crystal; symmetry; theory; net spin moment [μB per atom]
Re4Ta5Ti; P4/mmm, No. 123; DFT (r2SCAN); 0.0
CaZrO3 (calcium zirconium oxide); R-3, No. 148; DFT (r2SCAN); 0.0
Cu2F9K3Mg; Cmcm, No. 63; DFT (r2SCAN); 0.0
BLaO5Si stillwellite; P31, No. 144; DFT (r2SCAN); 0.0